We ran DFT-PBE on orthorhombic BaFe<sub>2</sub>P<sub>2</sub>I<sub>2</sub> (Immm) (spins alternating (100) planes) and found that its magnetic moment per atom is 0.00 Bohr magnetons per atom.
We ran DFT-PBEsol on monoclinic ordered ZnS<sub>0.75</sub>Se<sub>0.25</sub> (Pm) and found that its average volume per atom is 20.0 Å3/atom.